Within PBE, Si(Ge)× (site 3 of 5) in monoclinic ordered Si0.5Ge0.5 in Cm (supercell size: 30 atoms, chemical potential limit: Si-rich) (remark: doubtful: it includes the strain energy of another functional's geometry) is found to have a defect formation energy of 0.0 eV.

Within PET-MAD-S 1.6 (machine-learned potential), a neutral Ta vacancy (13-fold site) in Ta5As4 in I4/m (27-atom cell, As-rich) is found to have a defect formation energy of 0.9 eV.

Within PBE, V(H)× in rhombohedral CsCaH3 in R-3m (-1% biaxial strain in the (111) plane of the ordered structure, 45-atom supercell, referenced to the pure elements) (remark: doubtful: it includes the strain energy of another functional's geometry) is found to have a defect formation energy of 1.3 eV.

Within PBE, N(i)× in tetragonal YSc2InN4 in I-4m2 (32-atom cell, μ_i = μ_i(pure element)) is found to have a defect formation energy of 2.6 eV.

N(i)× in AlN (supercell size: 36 atoms, chemical potential limit: N-rich) was studied in PBE+D3(BJ) (remark: doubtful: it includes the strain energy of another functional's geometry), where its defect formation energy equals 4.7 eV.

A neutral N vacancy in TaN in P-6m2 (under -2.4% of biaxial strain in the (0001) plane, 36-atom cell, N-rich) was studied in PBE (remark: doubtful: it includes the strain energy of another functional's geometry), where its defect formation energy equals 4.8 eV.

Within PBEsol, a neutral S vacancy in Cd3ZnS4 in P-43m (32-atom cell, from the pure elements) is found to have a defect formation energy of 2.6 eV.

Within r2SCAN, V(Se)× (site 2 of 4) in tetragonal Pb6SnSe7 in I4/mmm (28-atom cell, μ_i = μ_i(pure element)) (remark: doubtful: it includes the strain energy of another functional's geometry) is found to have a defect formation energy of 2.2 eV.